Calculated properties

rev-vdW-DF2 run on bare TiO2(110) in the rutile structure, ordered monolayer of the carboxylic acid C7H6O2 (R-COOH → RCOO* + H*, R = phenyl, H* on a surface anion), 5.23 molecules per nm², 2 per cell (remark: this kind of calculation missed its lab check; sensitive to the slab's thickness; not every molecule is bonded to the surface; protons moved, so the layer isn't quite the equation's product) finished: monolayer thickness (from the uncoated surface's top atom to the molecules', not counting H) = 6.4 Å
rev-vdW-DF2 run on uncoated hexagonal La2O3 (0001), ordered monolayer of the amine C12H27N (R-NH2 → RNH2*, R = dodecyl), 2.99 molecules per nm², 2 per cell (remark: this kind of calculation missed its lab check) finished: monolayer thickness (from the uncoated surface's top atom to the molecules', not counting H) = 9.8 Å
rev-vdW-DF2 run on clean Al(111), ordered monolayer of the phosphonic acid C12H24F3O3P (R-PO(OH)2 → RPO3H* + ½ H2, R = 12,12,12-trifluorododecyl), 4.84 molecules per nm², 1 per cell (remark: this kind of calculation missed its lab check) finished: monolayer thickness (from the uncoated surface's top atom to the molecules', not counting H) = 17.2 Å
rev-vdW-DF2 run on unfunctionalized AlN(10-10), ordered monolayer of the sulfonic acid C12H26O3S (R-SO3H → RSO3* + H*, R = dodecyl, H* on a surface anion), 2.59 molecules per nm², 2 per cell (remark: this kind of calculation missed its lab check) finished: monolayer thickness (from the uncoated surface's top atom to the molecules', not counting H) = 10.2 Å